At the HSE06 level, Ni on Si's site in diamond cubic Si (space group Fd-3m) (charge -2, spin 1, about C3v symmetry, nucleus: Si with 4 Si at 2.34 to 2.36 Å, 3.95 Å from the atom with the most spin, mean of 3 alike) (remark: the isotropic part lacks core polarization) shows a Si-29 contact hyperfine constant of 5.43 MHz and an axial spin-dipolar term b of the ²⁹Si A-tensor (A∥ = a_iso + 2b) of 0.23 MHz.